Simulation summary

Within LAK on r²SCAN geometries, a Ga atom (bonded to 4 O at 1.83 to 1.86 Å) in amorphous phase of InGaZnO4 (270 K/ps quench) (defect-free, melt-quenched sample 1) (remark: such values missed their lab check; a learned potential made the glass) is found to have a C_Q (e²qQ/h) of ⁷¹Ga of 15.8 MHz.